Computed values

Within r2SCAN, Ta4AlC3 (P63/mmc) is found to have a spectral position of the reflectivity minimum of 410 nm and a reflectance at the dip of 50 %. Within r2SCAN+rVV10, cubic Ba3SiO (No. 221) is found to have a spectral position of the reflectivity minimum of 430 nm and a reflectance at the dip of 30 %. orthorhombic Sr2AuZn (No. 38) was studied in r2SCAN, where its spectral position of the reflectivity minimum equals 410 nm and its reflectance at the dip equals 39 %. cubic Sc2Rh (No. 227) was studied in r2SCAN, where its spectral position of the reflectivity minimum equals 410 nm and its reflectance at the dip equals 49 %. tetragonal MnPt6Al (No. 123) was studied in r2SCAN, where its spectral position of the reflectivity minimum equals 520 nm and its reflectance at the dip equals 57 %. hexagonal Eu3Rh4Al12 (No. 194) was studied in r2SCAN, where its spectral position of the reflectivity minimum equals 620 nm and its reflectance at the dip equals 45 %. Within r2SCAN, tetragonal RhSb2O6 (No. 136) is found to have a spectral position of the reflectivity minimum of 610 nm and a reflectance at the dip of 16 %. tetragonal LaNiCuSi2 (No. 119) was studied in r2SCAN, where its spectral position of the reflectivity minimum equals 520 nm and its reflectance at the dip equals 41 %. Within r2SCAN, cubic YScAgAu (No. 216) is found to have a spectral position of the reflectivity minimum of 460 nm and a reflectance at the dip of 19 %. orthorhombic ScIr2Sn2 (No. 59) was studied in r2SCAN, where its spectral position of the reflectivity minimum equals 410 nm and its reflectance at the dip equals 41 %. cubic La2MgAl (No. 225) was studied in r2SCAN, where its spectral position of the reflectivity minimum equals 560 nm and its reflectance at the dip equals 58 %. orthorhombic Mg2Zn5Ga3 (No. 72) was studied in r2SCAN, where its spectral position of the reflectivity minimum equals 480 nm and its reflectance at the dip equals 66 %. Within r2SCAN, La2Ir (P42/mnm) is found to have a spectral position of the reflectivity minimum of 510 nm and a reflectance at the dip of 32 %. Within r2SCAN, cubic TiPtCuGa (No. 216) is found to have a spectral position of the reflectivity minimum of 450 nm and a reflectance at the dip of 43 %. MgGaAl (P-6m2) was studied in r2SCAN, where its spectral position of the reflectivity minimum equals 420 nm and its reflectance at the dip equals 71 %. Within r2SCAN+rVV10, tetragonal Ba2CuTe2F2 (No. 115) is found to have a spectral position of the reflectivity minimum of 510 nm and a reflectance at the dip of 11 %. hexagonal MoRu3 (No. 194) was studied in r2SCAN, where its spectral position of the reflectivity minimum equals 740 nm and its reflectance at the dip equals 63 %. cubic ReGa4 (No. 229) was studied in r2SCAN, where its spectral position of the reflectivity minimum equals 400 nm and its reflectance at the dip equals 40 %. monoclinic Ta6W (No. 12) was studied in r2SCAN, where its spectral position of the reflectivity minimum equals 540 nm and its reflectance at the dip equals 43 %. rhombohedral BaCuZn2 (No. 160) was studied in r2SCAN, where its spectral position of the reflectivity minimum equals 410 nm and its reflectance at the dip equals 27 %. cubic ZrPdCuIn (No. 216) was studied in r2SCAN, where its spectral position of the reflectivity minimum equals 430 nm and its reflectance at the dip equals 37 %. Within r2SCAN, orthorhombic SrIrIn3 (No. 74) is found to have a spectral position of the reflectivity minimum of 540 nm and a reflectance at the dip of 47 %. orthorhombic La4Te2S3 (No. 64) was studied in r2SCAN+rVV10, where its spectral position of the reflectivity minimum equals 690 nm and its reflectance at the dip equals 18 %. monoclinic La2Ru2GaSn (No. 8) was studied in r2SCAN, where its spectral position of the reflectivity minimum equals 420 nm and its reflectance at the dip equals 42 %.